DFT results

* Ca6CuPtAu [P312]: LDA (remark: doubtful: it includes the strain energy of another functional's geometry) Ca6Pt2Au–Ca6Cu2Au mixing energy (P-31m endmembers as reference) -6.415 meV/atom